Calculated properties

TiVPt2Se8 [P2/m], using the ZrVPt2Se8 cell parameters by HSE06 → magnetic moment 0.1 μ_B/atom
Nb6Cu7 [R-3m], using the Nb6Pt7 cell parameters by HSE06 → magnetic moment 0.2 μ_B/atom